First-principles data

DD-PBE0 + transition-state theory with r²SCAN prefactors run on amorphous indium gallium zinc oxide (In:Ga:Zn = 3:1:1 in atomic ratio) with interstitial hydrogen, 168-atom supercell, sample 3 (remark: a learned potential made the glass; the activation energy is too high, to judge by measurements; corrected for the glass's own relaxation) finished: effective activation energy of defect diffusion, charge state +1, 100 to 400 °C = 1.21 eV, log10 of the diffusion pre-exponential factor D0 in cm²/s, charge state +1, 100 to 400 °C = -1.2